DFT results

- tungsten(VI) oxide (WO3) (Pm-3m, No. 221): SevenNet-0 (machine-learned potential) energy relative to the P-421m phase 1.39 meV/atom